Simulation summary

Q: What does r²SCAN with HSE06 band edges give for BAs(110) contacted by Nb₄N₅ (remark: this method failed its lab check)?
A: The Schottky barrier to the conduction band is 1.46 eV and the Schottky barrier to the valence band is 0.30 eV.

Q: What does r²SCAN+rVV10 with HSE06 band edges give for MoSSe on PtSe2 (remark: this method failed a lab check: barrier for holes)?
A: The valence band discontinuity ΔEv (positive if higher in PtSe₂) is -0.212 eV.

Task: estimate the r²SCAN+rVV10 with HSE06 band edges result for the CaGeN₂(001)/NaCl(100) interface.
Answer: valence band discontinuity ΔEv (positive if higher in CaGeN₂) 2.57 eV and conduction band discontinuity ΔEc (positive if higher in CaGeN₂) -0.10 eV

Q: What does r²SCAN+rVV10 give for YAlO₃(110) on a Ti(0001) substrate, which rearranged (remark: an idealized interface; this method failed its lab check)?
A: The frozen-ion inverse interfacial capacitance is -1.4 m²/F and the ΔEOT in the optical (ion-clamped) limit is -0.5 Å.

Task: estimate the a dielectric-dependent hybrid + spin-orbit coupling result for the AgNb0.75Ta0.25O3/Na0.5K0.5NbO3 heterojunction, strained to Na0.5K0.5NbO3 (001) (remark: this method failed a lab check: barrier for electrons).
Answer: conduction band discontinuity ΔEc (positive if higher in Na0.5K0.5NbO3) -0.026 eV

Task: estimate the r²SCAN+rVV10 result for Ru(0001)/MoO₂(1̄01).
Answer: separation work 2.24 J/m2, Wad (capped at 2γ_metal) 2.24 J/m2, equilibrium wetting angle θeq 108 deg and equilibrium interfacial distance d0 1.60 Å

Task: estimate the r²SCAN+rVV10 with HSE06 band edges result for I-42d MgGeAs2(110) on P-4m2 InGaP2(112) [zincblende (110)] (remark: not checked against measurements).
Answer: valence band discontinuity ΔEv (positive if higher in MgGeAs₂) 0.07 eV and conduction band discontinuity ΔEc (positive if higher in MgGeAs₂) -0.20 eV

Task: estimate the r²SCAN+rVV10 result for Im-3m Mo(111) on P63/mcm Ti5Si3(0001).
Answer: ideal work of separation (W_sep) 5.22 J/m2, shortest interatomic distance across the interface 2.52 Å and Φ(Mo) − Φ(Ti₅Si₃) 1.10 eV

Task: estimate the r2SCAN result for Si(110) contacted by YTe.
Answer: specific interfacial energy 0.56 J/m2

Task: estimate the r²SCAN+rVV10 result for P63/mmc Cr2AlC(0001) on Fm-3m HfO2(111).
Answer: shortest interatomic distance across the interface 2.00 Å and interface dipole 0.81 eV

Q: What does r²SCAN with hybrid band edges give for amorphous Al2Zr2O7 on monolayer WS2 (remark: a learned potential made the glass; this method failed its lab check)?
A: The conduction-band offset ΔEc (Al₂Zr₂O₇ minus WS₂) is 1.801 eV and the valence-band offset ΔEv (barrier for holes from WS₂ into Al₂Zr₂O₇) is 2.442 eV.

Q: What does r²SCAN+rVV10 with HSE06 band edges give for Pm-3m Ca3PN(110) on R-3m RbTbSe2(10-14) (remark: 4f levels left out)?
A: The valence band discontinuity ΔEv (positive if higher in Ca₃PN) is 2.53 eV and the conduction band discontinuity ΔEc (positive if higher in Ca₃PN) is 1.61 eV.